CCCH<sub>2</sub>CH<sub>2</sub>CH(O)CCH<sub>2</sub>CH ring adsorbed on Ir(100); optB88-vdW//rev-vdW-DF2 (remark: the same calculation in rev-vdW-DF2 missed its lab check); formation energy (against H2O(g), CH4(g) and H2(g)) 6.60 eV
reaction Ru(C2H5)Cp(CO)2* → Ru(C2H4)Cp(CO)2* + H* on Ru(10-15) precovered with 1.8 (Cp) per nm², simulation cell of 1.69 nm² in the surface plane; rev-vdW-DF2 (remark: the barrier may be far too high, as the path may not begin at the reactant's lowest pose); C-H distance in the transition state (breaking bond) 1.40 Å; magnitude of the transition state's imaginary frequency (rigid slab) 690 cm-1; net Bader charge on the adsorbate in the transition state -0.90 e; zero-point correction to the forward barrier -0.16 eV
cubic Cu<sub>2</sub>O (#224), Nb<sub>Cu</sub>; G0W0 from r²SCAN + r²SCAN relaxation energies (remark: spin-orbit coupling matters here, and is left out; less sure for a partly filled d or f shell; a charge may not be stable; not converged with the cell's size; not checked against measurements); transition level above valence band (-1/-2) 1.79 eV
non-crystalline InGaZnO<sub>4</sub> formed by cooling at 270 kelvin per picosecond, nearest metal to an H on metal at an O vacancy holding one H (charge -1; with two electrons trapped on metals); r²SCAN ΔSCF (remark: not checked against measurements; a learned potential made the glass; most sites may ionize in a larger cell; most sites include a lasting rearrangement of the glass; most sites are probably less stable than at charge +1); scatter (1σ) of the core-level Zn 2p binding-energy shift (over 9 sites where that is Zn) 0.20 eV